DFT results

LiBaUTe3 (Cmcm) | r2SCAN+rVV10 | band center ε_5s − EF of occupied Te states -11.27 eV | n(Te 5p) per atom summed over filled states 4.9 | band center ε_5p − EF of occupied Te states -2.92 eV
ordered AgTe0.5Se1.5 (Cc) | r2SCAN+rVV10 | band center ε_4p − EF of occupied Se states -3.42 eV
CePu3Br8 (C2/m) | r2SCAN+rVV10 | band center ε_5f − EF of occupied Pu states -0.82 eV | n(Br 4p) per atom summed over filled states 5.2 | band center ε_4p − EF of occupied Br states -5.09 eV
Y4Nb2In3C3 (C2/c) | r2SCAN meta-GGA | band center ε_5p − EF of occupied In states -2.13 eV | n(C 2p) per atom summed over filled states 3.2 | band center ε_2p − EF of occupied C states -2.92 eV
LaBiSe (I4/mmm) | r2SCAN+rVV10 | band center ε_6p − EF of occupied Bi states -2.51 eV | n(Se 4p) per atom summed over filled states 4.6 | band center ε_4p − EF of occupied Se states -2.97 eV
TlMnVSe3 (Cmcm) | r2SCAN meta-GGA | band center ε_3d − EF of occupied V states -1.72 eV | n(Se 4p) per atom summed over filled states 4.7 | band center ε_4p − EF of occupied Se states -2.95 eV
EuNiAs2 (Cmcm) | r2SCAN meta-GGA | band center ε_4s − EF of occupied As states -11.41 eV | n(As 4p) per atom summed over filled states 3.5 | band center ε_4p − EF of occupied As states -3.79 eV
La4BiTe3 (Cmmm) | r2SCAN+rVV10 | band center ε_6p − EF of occupied Bi states -2.45 eV | n(Te 5s) per atom summed over filled states 1.6 | band center ε_5s − EF of occupied Te states -12.25 eV | n(Te 5p) per atom summed over filled states 4.4 | band center ε_5p − EF of occupied Te states -4.02 eV
SrLaPd2P2 (P6_3/mmc) | r2SCAN meta-GGA | band center ε_3p − EF of occupied P states -2.88 eV
BiTiS2 (P3m1) | r2SCAN+rVV10 | band center ε_3p − EF of occupied S states -4.03 eV
Ba2SnTeSe5 (Cmc2_1) | r2SCAN+rVV10 | band center ε_5s − EF of occupied Te states -11.85 eV | n(Te 5p) per atom summed over filled states 3.6 | n(Se 4p) per atom summed over filled states 4.8 | band center ε_4p − EF of occupied Se states -2.65 eV
Bi4As3S (Pm) | r2SCAN+rVV10 | band center ε_4p − EF of occupied As states -3.33 eV | n(S 3p) per atom summed over filled states 4.6 | band center ε_3p − EF of occupied S states -3.99 eV
Cs2Y2Bi2S (I4/mmm) | r2SCAN+rVV10 | band center ε_6p − EF of occupied Bi states -1.40 eV | n(S 3p) per atom summed over filled states 4.7 | band center ε_3p − EF of occupied S states -4.42 eV
UTe2Br (C2/m) | r2SCAN+rVV10 | band center ε_5p − EF of occupied Te states -2.24 eV | n(Br 4p) per atom summed over filled states 5.2 | band center ε_4p − EF of occupied Br states -3.80 eV
Rb5GaAs2 (R-3m) | r2SCAN+rVV10 | band center ε_4s − EF of occupied As states -10.87 eV | n(As 4p) per atom summed over filled states 4.2 | band center ε_4p − EF of occupied As states -2.69 eV
GaCr2Ti2S8 (Imm2) | r2SCAN meta-GGA | band center ε_3d − EF of occupied Ti states -3.12 eV | n(S 3p) per atom summed over filled states 4.6 | band center ε_3p − EF of occupied S states -3.63 eV